Relaxed structures from a DFT study of these cases:
- a layer of atomic H on the Ni/Si-terminated NiSi(010) surface; axes b < a < c, 10.4 H atoms/nm²
- subsurface interstitial H under the Ni/Si-terminated NiSi(010) surface; axes b < a < c
- inward diffusion of H at the Ni/Si-terminated NiSi(010) surface; axes b < a < c
- outward diffusion of H at the Ni/Si-terminated NiSi(010) surface; axes b < a < c
- the transition state for diffusion of H into the Ni/Si-terminated NiSi(010) surface; axes b < a < c

They can include metastable forms, forms that only their symmetry keeps from distorting, and reference structures, such as a clean host or a free molecule. Many lattices were held, and may come from another functional. Learned potentials proposed many of the starting structures, and made any amorphous part.

A slab (6 H, 28 Ni and 28 Si atoms), relaxed in rev-vdW-DF2 with the first 16 atoms held:
62
Lattice="7.6088 0 0 -0.6272 7.5829 0 0 0 23.6" pbc="T T F"
Ni 6.301 1.15 5.5
Ni 0.941 2.583 5.5
Si 3.208 2.787 5.5
Si 6.317 3.427 5.5
Ni 2.183 4.942 5.5
Ni 4.431 6.374 5.5
Si 6.699 6.578 5.5
Si 2.199 7.218 5.5
Si 4.782 0.365 7.181
Si 0.283 1.005 7.181
Ni 2.55 1.209 7.181
Ni 4.799 2.641 7.181
Si 0.664 4.156 7.181
Si 3.774 4.796 7.181
Ni 6.041 5 7.181
Ni 0.681 6.433 7.181
Si 3.193 2.797 8.832
Si 6.328 3.415 8.833
Si 6.683 6.591 8.829
Si 2.217 7.204 8.828
Ni 6.288 1.14 8.872
Ni 0.93 2.573 8.88
Ni 2.174 4.93 8.878
Ni 4.422 6.361 8.873
Si 4.768 0.364 10.543
Si 0.273 0.994 10.541
Ni 2.548 1.201 10.503
Ni 4.799 2.643 10.5
Si 0.66 4.156 10.549
Si 3.776 4.788 10.545
Ni 6.045 5.006 10.51
Ni 0.69 6.436 10.494
Ni 6.286 1.133 12.223
Ni 0.931 2.566 12.206
Si 3.211 2.76 12.185
Si 6.297 3.418 12.192
Ni 2.191 4.945 12.223
Ni 4.417 6.385 12.226
Si 6.729 6.578 12.18
Si 2.155 7.232 12.223
Si 0.605 4.192 13.795
H 5.074 6.254 13.782
Si 4.648 0.457 13.886
Si 0.29 0.947 13.893
Ni 2.517 1.235 13.925
Ni 4.814 2.665 13.892
Si 3.75 4.636 13.902
Ni 6.07 4.966 13.936
Ni 0.651 6.445 13.926
Ni 6.259 1.075 15.331
Ni 4.346 6.332 15.289
Ni 0.884 2.628 15.358
Ni 2.114 4.835 15.388
Si 3.18 2.751 15.573
Si 6.308 3.337 15.587
Si 6.639 6.6 15.62
Si 2.189 7.132 15.575
H 1.157 3.85 16.374
H 2.512 0.107 16.941
H 5.904 3.853 16.943
H 3.7 2.473 16.954
H -0.457 6.257 16.994
